## Sb_3/NH-TiN(111) (full NH layer on the next N sites), lowest total energy among the structures sampled, no cluster-surface reaction
r2SCAN+rVV10 results
remark: this method missed its lab check; a lower flat form between the capping groups may have been missed; the intact adatom is only metastable; an idealized termination
Eb/n relative to isolated adatoms (positive = attractive): 1.54 eV
energy to remove one atom from the cluster as an isolated adatom: 2.28 eV

## In_3 on clean distorted-cubic TaN(100), lowest total energy among the structures sampled, no cluster-surface reaction
RPBE results
remark: the same calculation in r2SCAN+rVV10 missed its lab check; a soft, vacancy-free slab, unlike the real crystal
Eb/n relative to isolated adatoms (positive = attractive): 0.22 eV
energy to remove one atom from the cluster as an isolated adatom: 0.26 eV
cohesive energy per atom of the adsorbed cluster, including its bonding to the surface, vs. free atoms (positive = bound): 1.86 eV